B3LYP-D4/C-PCM with no outer waters gives [Ga(C$_3$H$_4$N$_2$)$_2$(OH)(H$_2$O)$_3$]²⁺ in aqueous solution (octahedral, singlet, ligand bound by 2 ring N, protonated at ring N ×2; ligand, in any protonation state: imidazole) a shortest bond length from Ga to the ligand's ring N of 2.016 Å, a longest bond length from Ga to the ligand's ring N of 2.027 Å, a Ga–OH distance of 1.872 Å, a shortest Ga–O(aqua) bond length of 2.107 Å and a length of the longest gallium–water bond of 2.130 Å.